Calculated properties

- Hg2Zn2SeTe3 (#6), substitutional P on the Se site (P_Se) (site 1 of 2), sublattice concentration 1/4: DFT-PBEsol calculated occupied-unoccupied gap 0.000 eV
- V3S4 (#12): DFT (LDA) magnetization M 0.3 μB per atom
- Hf4CuZn3 (#123): DFT-HSE06 density of states within about 0.4 eV of the Fermi energy 0.542 states/eV per atom
- Y3PtAuAgIn3 (#143), neutral native In interstitial (In_i), 27-atom supercell, referenced to the pure elements: DFT-HSE06 (remark: doubtful: it includes the strain energy of another functional's geometry) formation energy 2.5 eV
- mullite-type Bi2Al4O9, substitutional Hg on the Al site (Hg_Al) (6-fold site), sublattice concentration 1/8: DFT-r2SCAN calculated widest band gap in the vicinity of the Fermi level 2.006 eV, calculated occupied-unoccupied gap 0.000 eV
- ZrNiGa (#189), substitutional Y on the Zr site (Y_Zr), sublattice concentration 1/9: DFT-PBEsol substitution energy 0.2 eV
- SrCoO6At (#149), neutral native At interstitial (At_i), supercell size: 27 atoms: DFT-HSE06 calculated occupied-unoccupied gap 0.000 eV
- CrRh3 (#187), (11-20) face, 8.0 Å thick film: DFT-HSE06 (remark: doubtful: it includes the strain energy of another functional's geometry) γ_surf 2.6 J m-2
- LaScPd2Ga2 (#164), (10-10) face, 11.5 Å thick film: BLYP WF 4.0 eV
- Sr2CuGe2 (C2/m): vdW-DF3-opt2 (remark: doubtful: it includes the strain energy of another functional's geometry) E_form -0.5 eV/atom
- PdAg2 (I4/mmm), (001) surface, 5.9 Å film: DFT-r2SCAN average nearest-neighbor distance 2.793 Å, slab thickness between the outermost nuclei 3.830 Å, minimum atomic pair distance r_min 2.793 Å
- Zr3PdAl3Ge2 (#157), substitutional Zn on the Ge site (Zn_Ge), sublattice concentration 1/6: DFT-r2SCAN substitution energy 0.4 eV
- ZnGeN2 (#160): DFT-PBEsol minimum optical phonon frequency ω_min at the Γ point (imaginary modes negative) 119.2 1/cm
- Au7In6Sb2 (#164): PET-OMAD-S (machine-learned potential) minimum optical phonon frequency ω_min at the Γ point (imaginary modes negative) 17.29 1/cm
- MgAu6Zn5 (Immm), (001) surface, 13.1 Å film: HISS WF 4.9 eV
- Li2SiF6 (#150): evGW0@PBEsol calculated band gap 13.6 eV